Q: What does transition-state theory on rev-vdW-DF2//r²SCAN+rVV10 (no better than guessing on published processes) give for the initial uptake of trichloro(cyclopentadienyl)hafnium after the inhibitor bis(dimethylamino)dimethylsilane (100 Pa; a full layer wherever it stays) on bare W(110) against amorphous Si₃N₄ having 4.3 NH₂ and 4.3 NH sites per nm² (precursor gas at 10 Pa) (remark: this method missed its lab check on sticking probabilities; first steps on ideal surfaces, not a film's selectivity; one patch of a glass that a learned potential made; the slab has a lower form; this approach missed its lab check on selectivity; uptake on W(110) may be too high)?
A: The log10[uptake rate on W(110) / uptake rate on Si₃N₄] at 350 °C is -10.6.